1. beta-silicon nitride, germanium atom occupying a nitrogen lattice site (GeN), charge +2, spin 1/2, on the N site with 3 Si at a mean 1.73 Å, about C1 symmetry, nucleus: Ge with 1 N at 2.07 Å and 3 Si at 2.23 to 2.35 Å, part of the defect and with the most spin: DD-PBE0 on HSE06 geometries (remark: this charge is never the stable one; the isotropic part lacks core polarization) isotropic ⁷³Ge hyperfine coupling a 31.2 MHz, axial ⁷³Ge hyperfine coupling b (A∥ = a + 2b) -27.2 MHz
2. bare W(110) slab, reaction [C2H3O2]* + Mo(C6H6)2 → [C2H3O2]Mo(C6H6)* + C6H6 at a full inhibitor layer of acetic acid (bound by AcOH → C2H3O2* + ½ H2; 7.4 per nm²), 1.48 nm² periodic slab, gas held at 10 Pa: transition-state theory on optB88-vdW//r²SCAN+rVV10 (remark: not checked against measurements; a lower path may exist; from a constrained structure, not a true saddle; with estimated vibrations) Arrhenius activation energy of the reaction from the adsorbed state (250 °C) 2.15 eV, log10 of the rate constant of the reaction from the adsorbed state in s⁻¹ (250 °C) -8.8, log10 of the reverse rate constant in s⁻¹ (250 °C) 0.6
3. B4 zinc(II) oxide, nitrogen atom occupying an oxygen lattice site (NO), charge +1, spin 1, about C1 symmetry, nucleus: N with 4 Zn at 2.01 to 2.25 Å, part of the defect and with the most spin: HSE06 (remark: this charge is never the stable one) isotropic ¹⁴N hyperfine coupling a 15.4 MHz, axial ¹⁴N hyperfine coupling b (A∥ = a + 2b) -17.3 MHz, quadrupole coupling eQVzz/h of ¹⁴N -6.18 MHz, field-gradient asymmetry η 0.05, net spin on the atom (in its Voronoi cell) 1.430 electrons, net s spin on the atom (in its PAW sphere) 0.030 electrons
4. beta-gallia, copper atom occupying a gallium lattice site (CuGa), charge +1, spin 3/2, on the Ga site with 6 O at a mean 2.00 Å, about Cs symmetry, nucleus: Ga with 4 O at 1.81 to 1.93 Å, 3.48 Å from the atom with the most spin, mean of 2 alike: PBEsol on HSE06 geometries (remark: not a gapped ground state in this method; the isotropic part lacks core polarization) isotropic ⁶⁹Ga hyperfine coupling a -15.1 MHz, axial ⁶⁹Ga hyperfine coupling b (A∥ = a + 2b) 0.50 MHz
5. Pca2_1 ZrO$_2$:(Y,Sc) with 3.12% Y and 3.12% Sc on the cation sublattice and 1.56% charge-compensating V_O on the O sublattice, zero stress, single Zr$_{30}$YScO$_{63}$ SQS, homogeneous polarization switching via the tetragonal phase: HSE06 on r²SCAN+rVV10 geometries theoretical band gap (at the transition state) 5.25 eV
6. 1T-cobalt ditelluride, r2SCAN-optimized geometry: r2SCAN (remark: without dispersion, so weakly bound layers or chains may lie too far apart) mean Fermi velocity 6.35 ×10⁵ m/s
7. Mo$_3$Si (trimolybdenum silicide) [Pm$\bar{3}$n, no. 223], one F atom captured by the Si monovacancy: PBEsol on rescaled r²SCAN geometries (remark: not checked against measurements) log10 of the vacancies per host atom needed to trap half of the F (100 °C) -44.2, log10 of the vacancies per host atom needed to trap half of the F (400 °C) -24.9, log10 of the vacancies per host atom needed to trap half of the F (800 °C) -15.9
8. elementary step Si$_2$H$_6$(ads) + Br(ads) → SiH$_3$SiH$_2$(ads) + HBr(ads) on the Si-terminated (10$\bar{1}$2) surface of TaSi$_2$: RPBE//rev-vdW-DF2 (remark: an adsorbate has partly split) activation barrier from the separately adsorbed reactants 1.31 eV
9. a-In–Ga–Zn–O with cation ratio In:Ga:Zn = 10:1:1, In atom (bonded to 6 O at 2.07 to 2.58 Å), defect-free quenched configuration #2: r2SCAN (remark: such values missed their lab check, which had only other elements; a learned potential made the glass) quadrupole coupling C_Q of ¹¹⁵In 290 MHz, field-gradient asymmetry η 0.62
10. RuAl (ruthenium aluminide) [Pm$\bar{3}$m, no. 221], freestanding 0.63-nm-thick (110)-oriented thin film, thickness 3 ML, temperature 300 K, current direction [1$\bar{1}$0]: PBEsol + non-self-consistent spin-orbit coupling on rescaled r²SCAN geometries (remark: not checked against measurements) ballistic conductance per width (Fermi level shifted by -0.2 eV) 7.15 G₀/nm, ballistic conductance per width (Fermi level shifted by -0.1 eV) 6.96 G₀/nm, ballistic conductance per width (Fermi level shifted by +0.1 eV) 6.61 G₀/nm, ballistic conductance per width (Fermi level shifted by +0.2 eV) 6.45 G₀/nm
11. SiH(NMe2)3 adsorbed on bare Rh(111), molecular adsorbate, areal density 1.01 nm⁻²: rev-vdW-DF2 (remark: the same calculation in r2SCAN+rVV10 missed its lab check; partly dissociated, with a bond stretched by over 18%; at best metastable, as a reacted form is lower in r2SCAN+rVV10) adsorption energy (negative if bound) -2.19 eV
12. hydrogen transfer from adsorbed SiHN(CH$_3$)$_2$ to the Si-terminated HfSi(210) surface (b < c < a setting) to form adsorbed SiN(CH$_3$)$_2$: optB88-vdW//rev-vdW-DF2 (remark: not checked against measurements) reaction energy (each species adsorbed separately) 0.26 eV
13. sapphire (aluminium oxide), interstitial carbon atom ($\mathrm{C_{i}}$), μ$_{tot}$(q = +4) = 0 μB, μ$_{tot}$(q = +3) = 1 μB, q = +4 in a metastable atomic configuration: r2SCAN (remark: the same atoms are lower as another defect; an unsure charge correction; such barriers missed their lab check, and real ones can be far lower) Marcus capture barrier (electron capture at charge +4) 2.05 eV, classical capture barrier from the configuration-coordinate curves (hole capture at charge +3) 0.15 eV, Marcus capture barrier (hole capture at charge +3) 0.15 eV
14. bare Mo(110) slab, reaction C2H5O* + H2O → EtOH + OH* at a full inhibitor layer of ethanol (bound by EtOH → C2H5O* + ½ H2; 5.9 per nm²), 1.54 nm² periodic slab, gas held at 10 Pa: transition-state theory on rev-vdW-DF2//r²SCAN+rVV10 (remark: r2SCAN+rVV10 missed its lab check on layers' densities and losses; a barrierless path may exist; the reference surface relaxed to a lower form) log10 of the reverse rate constant in s⁻¹ (250 °C) 12.8, log10 of the reaction probability per collision (250 °C) -1.3
15. NbNiAs [Pnma, no. 62], relaxed using the r2SCAN functional, b the shortest axis and c the longest: LAK + Boltzmann transport with a constant relaxation time (remark: the same calculation in r2SCAN missed its lab check on Hall coefficients for a constant mean free path) ordinary weak-field Hall coefficient at 295 K (negative if electron-like) (field along a) 13.1 ×10⁻¹⁰ m³/C, ordinary weak-field Hall coefficient at 295 K (negative if electron-like) (field along b) 31.3 ×10⁻¹⁰ m³/C, ordinary weak-field Hall coefficient at 295 K (negative if electron-like) (field along c) -22.3 ×10⁻¹⁰ m³/C, ordinary weak-field Hall coefficient at 295 K (negative if electron-like) (averaged over directions) 7.39 ×10⁻¹⁰ m³/C
16. wurtzite Al0.83Sc0.17N with Gd on 2.08% of the cation sites, stress-free, one quasi-random Al39Sc8GdN48 cell: r²SCAN+rVV10 longitudinal sound speed along c at open circuit 9.55 km/s
17. atomic O adsorbed on Ge(111), with one H on each top Ge atom, coverage 0.80 per nm²: ωB97M-V//r²SCAN+rVV10 (remark: not checked against measurements; at best metastable, as a reacted form is lower in r2SCAN+rVV10; a bond of the surface opens) adsorption energy (negative if bound) -4.54 eV, adsorption energy (against half a free O2 molecule) -1.86 eV
18. wurtzite AlN doped with 41.7% Sc on the cation sites, ε = -2% (biaxial), (0001) film, Al$_{28}$Sc$_{20}$N$_{48}$ SQS supercell, collective wurtzite-to-wurtzite inversion via the layered-hexagonal geometry: r²SCAN+rVV10 (remark: not checked against measurements) switching barrier 311.7 meV per formula unit, energy of the reversed state relative to the start, with the dopants left in place -2.8 meV per formula unit
19. H* + WCl$_6$* → HCl* + WCl$_5$* on Si-terminated tetragonal WSi$_2$(112): harmonic transition-state theory on RPBE//rev-vdW-DF2 (remark: only an estimate, as no saddle converged) log10 of the forward rate constant in s⁻¹ (200 °C, per site at unit coverages) -0.1, log10 of the forward rate constant in s⁻¹ (300 °C, per site at unit coverages) 2.1, log10 of the forward rate constant in s⁻¹ (400 °C, per site at unit coverages) 3.7, log10 of the backward rate constant in s⁻¹ (300 °C, per site at unit coverages) 7.8
20. CH$_2$C(CH)CH$_2$* on Al-terminated θ-CuAl$_2$(001): optB88-vdW//rev-vdW-DF2 (remark: the same calculation in rev-vdW-DF2 missed its lab check; the surface itself rearranges) formation energy (against CH4(g) and H2(g)) 3.15 eV
21. wurtzite AlN with In on 33.3% of the cation sites, (0001) film at 0% biaxial strain, one quasi-random Al32In16N48 cell, single domain: PBEsol (remark: the same calculation in r2SCAN+rVV10 missed its lab check) piezoelectric constant d33,f of a clamped film (along its normal) 4.14 pm/V
22. layered hexagonal (held flat) AlN with Cr on 25% of the cation sites, stress-free, one quasi-random Al36Cr12N48 cell: r²SCAN+rVV10 (remark: an electronic state is unsure) volume per cation site 19.89 Å³, c/a ratio 1.234, net spin moment of the cell (from a start with parallel spins) 36 μB
23. a-In–Ga–Zn–O with cation ratio In:Ga:Zn = 4:1:1, In atom (bonded to 6 O; 2.69 Å from the defect) at interstitial H (charge +1; as a hydroxyl; nearest metals In at 2.4 Å, In at 2.6 Å, In at 2.7 Å, Zn at 2.7 Å and In at 3.1 Å): LAK on r²SCAN geometries (remark: such values missed their lab check, which had only other elements; a learned potential made the glass) quadrupole coupling C_Q of ¹¹⁵In 313 MHz
24. amorphous Ga-Zn oxide (Ga:Zn = 2:1), Ga atom (bonded to 5 O; to 4 O without the defect; 3.84 Å from the defect) at interstitial H (charge -1; as H on metal; nearest metals Ga at 1.6 Å, Ga at 1.9 Å, Ga at 2.6 Å, Zn at 2.7 Å and Zn at 3.2 Å): r2SCAN (remark: such values missed their lab check; a learned potential made the glass; usually not the lowest form at this charge) quadrupole coupling C_Q of ⁷¹Ga -10.6 MHz, field-gradient asymmetry η 0.87